DFT results

Mo4Ta5Hf (P4/mmm, No. 123), (101) face, 9.5 Å film by DFT (PBEsol) → surface formation energy 3.1 J/m²
wurtzite boron phosphide, Au_{B} defect, 1 in 36 by DFT (PBEsol) → substitution energy E_sub 4.0 eV
Al4Pt4Ba, slab cut parallel to the (101) plane, about 8 Å thick (on the ordered crystal's own axes), with Ga for the outermost Al by HISS+SOC → WF 4.3 eV
Cu2AuY3Mg3 (P-62m, No. 189), (10-10) face, 12.8 Å film by rev-vdW-DF2 → DOS within ~0.2 eV of EF 0.896 states/eV per atom
Cu2ThP2 (P-3m1, No. 164), (11-20) face, 4.0 Å film by HSE12s → calculated VBM–CBM gap 1.0 eV
RuLaGe (P4/nmm, No. 129), (100) face, 8.6 Å film by PET-OMat-S (machine-learned potential) → surface formation energy 1.1 J/m²
cesium manganese tribromide (P63/mmc, No. 194) by DFT (r2SCAN) (remark: not the ground state) → net magnetic moment μ 1.0 Bohr magnetons per atom
GaZn3Nb2 (R-3m, No. 166) by optB88-vdW → DOS within ~0.4 eV of EF 0.447 states/eV per atom
ordered InSbSe1.5Te1.5 (P1, No. 1) by r2SCAN+D3(BJ) → lattice parameter a 4.097 Å, unit-cell parameter b 7.144 Å, c-axis length 10.22 Å
InAu2Mg3 (Pmc21, No. 26) by optB86b-vdW → DOS within ~0.4 eV of EF 0.297 states/eV per atom
ordered ZnS0.125Se0.875 (Cm, No. 8) by hybrid DFT (HSE06) → calculated largest eigenvalue gap in the neighborhood of the Fermi level 2.456 eV, calculated ε(lowest unoccupied) − ε(highest occupied) 2.456 eV
ordered CdSe0.5Te0.5 (P4/nmm, No. 129), (100) face, 8.3 Å film by r2SCAN+D4 (remark: doubtful: it includes the strain energy of another functional's geometry) → surface formation energy 0.3 J/m²
ZnIrNb (P-62m, No. 189), Ga_{Zn} defect, 1 in 9 by vdW-DF3-opt1 (remark: doubtful: it includes the strain energy of another functional's geometry) → substitution energy E_sub -0.6 eV
Sr5Pt2Sn (I4/mcm) by SOGGA11 → DOS within ~0.4 eV of EF 0.570 states/eV per atom
CuAu4Pd3 (C2/m, No. 12), neutral V_{Pd} defect (next to 8 Au and 4 Pd), 32-atom cell, from the pure elements by r2SCAN+SOC (remark: doubtful: it includes the strain energy of another functional's geometry) → E_f 1.0 eV
Sc5Ru4Au (P4/mmm), (110) surface, 9.1 Å film by hybrid DFT (HSE06) (remark: doubtful: it includes the strain energy of another functional's geometry) → surface formation energy 2.0 J/m²
Pt3La3P2, slab cut parallel to the (001) plane, about 8 Å thick (on the ordered crystal's own axes), with Pd for the outermost Pt by hybrid DFT (HSE06) → WF 3.5 eV
BaPt2Cd4 (P42/mnm) by DFT (r2SCAN) → DOS within ~0.4 eV of EF 0.332 states/eV per atom
Zn8PdZr3 (Cm, No. 8) by r2SCAN+SOC → DOS within ~0.4 eV of EF 0.562 states/eV per atom
Pd3Se (Cmcm, No. 63) by r2SCAN-L → DOS within ~0.4 eV of EF 0.574 states/eV per atom
CrMo4Ta3 (P4/mmm, No. 123) by DFT (PBEsol) → lowest zone-center optical phonon frequency (negative if imaginary) 56.70 cm⁻¹
FeMn3Mo2 (R-3m, No. 166) by DFT (PBEsol) → net magnetic moment μ 0.0 Bohr magnetons per atom
Ru6NbTi (P4/mmm, No. 123) by hybrid DFT (HSE06) → DOS within ~0.4 eV of EF 0.918 states/eV per atom
ZnAg2La (R-3m, No. 166), (11-20) face, 11.4 Å film by DFT (r2SCAN) → WF 3.6 eV